We ran rVV10 on Ge2Sc2O5 (P-3m1) and found that its lowest optical phonon at the zone centre (negative if imaginary) is -149.7 cm⁻¹. We ran SevenNet-0 (machine-learned potential) on TiMo (R-3m) (under 3 GPa pressure) (remark: doubtful: it relaxed to a cell whose proportions differ from the given one's by over 8%) and found that its volume is 16.3 Å³/atom. When ZrTi3Si8 (Pmm2) is calculated with PET-OMAD-S (machine-learned potential), the volume is 14.5 Å³/atom. We ran GFN1-xTB (tight binding) on Ga4PAs3 (Amm2) and found that its volume is 23.6 Å³/atom. We ran DFT (PBE) on MnFe2CoNi2 (P2/m) and found that its lattice constant a is 4.168 Å, its lattice constant b is 2.760 Å, its lattice constant c is 6.239 Å, its density is 8.119 g/cm³, its mean distance to the nearest neighbour is 2.459 Å and its β of the conventional cell is 102.3 °. We ran SevenNet-0 (machine-learned potential) on Mn2FePt9 (P4/mmm) and found that its formation energy is -0.26 eV/atom. When Mo3Ru3P2 (Pm) (under 4 GPa pressure) is calculated with DFT (PBEsol), the longest distance from Ru to its first shell of neighbours is 2.941 Å and the change in volume is -1.587 %. When LaCuNCl (R3m) is calculated with PET-MAD-S 1.6 (machine-learned potential), the bulk modulus is 63 GPa.